Simulation summary

According to r2SCAN+rVV10, Y2CoSe2F4 (Cm, #8) has an energy of formation of -3.1 eV/atom.

According to GGA-PBEsol, Nb3Mn3GeSiB (P-6) has an energy of formation of -0.5 eV/atom.